SCAN run on O3-NaCoO2 [R-3m], at 15 GPa finished: hole effective mass (harmonic mean over directions) = 3.638 m_0
PBE run on ordered Hf0.25Zr0.75O2 [Amm2, orthorhombic], +2.25% uniaxial strain along [010] (remark: doubtful) finished: hole effective mass (harmonic mean over directions) = 1.335 m_0
GFN1-xTB (tight binding) run on ordered Hf0.25Ti0.75O2 [C2/m, monoclinic], +2.4% shear strain between [001] and [010] finished: hole effective mass (harmonic mean over directions) = 0.797 m_0, energy relative to the unstrained structure = 1.564 meV atom⁻¹, stress in shear = 2.146 GPa
PBE+D3(BJ) run on In4TeSeS2 [R3m, rhombohedral], +1.12% shear strain between [1-100] and [0001] (remark: doubtful: the gap is so narrow that the bands may be inverted) finished: hole effective mass (harmonic mean over directions) = 0.513 m_0
PBEsol run on ZrSiC2 [P63mc, hexagonal] finished: hole effective mass (harmonic mean over directions) = 0.743 m_0
r²SCAN+rVV10 run on ZnSn3O4 [P4mm, tetragonal], at 2 GPa finished: hole effective mass (harmonic mean over directions) = 0.860 m_0
LDA run on TiSiC2 [P-4m2] finished: hole effective mass (harmonic mean over directions) = 1.151 m_0
PBE run on Mg2Hg3SeTe4 [Imm2, orthorhombic] finished: hole effective mass (harmonic mean over directions) = 0.130 m_0
revPBE run on delafossite AuAlO2 [R-3m, rhombohedral] finished: hole effective mass (harmonic mean over directions) = 0.458 m_0
PBEsol run on Bi2SbAsSe3Te3, two-dimensional crystal, -2% biaxial strain in its plane (remark: doubtful) finished: hole effective mass (harmonic mean over directions) = 0.471 m_0
PBE run on MgTiO3 [C2/m, monoclinic] finished: hole effective mass (harmonic mean over directions) = 2.253 m_0
GLLB-SC run on W2SSeTe2 [P3m1, trigonal] finished: hole effective mass (harmonic mean over directions) = 0.868 m_0
vdW-DF run on ordered CdS0.5Se0.5 [R3m, rhombohedral], +0.5% biaxial strain in the (0001) plane finished: hole effective mass (harmonic mean over directions) = 0.245 m_0, energy relative to the unstrained structure = 0.363 meV atom⁻¹, mean in-plane stress σ∥ (positive = tensile) = 0.372 GPa
LDA run on HfGeO4 [Pnc2, orthorhombic] (remark: doubtful: it relaxed to a cell whose proportions differ from the given one's by over 8%) finished: hole effective mass (harmonic mean over directions) = 2.380 m_0
PBE run on InBPSb [R3m, rhombohedral] finished: hole effective mass (harmonic mean over directions) = 0.129 m_0, VRH shear modulus G = 44.37 GPa, isotropic Young's modulus in the Voigt–Reuss–Hill (VRH) scheme = 109.6 GPa, C11 = 130.8 GPa, C12 = 35.24 GPa
mBJ run on ScInAlN3 [I4mm, tetragonal] finished: hole effective mass (harmonic mean over directions) = 0.733 m_0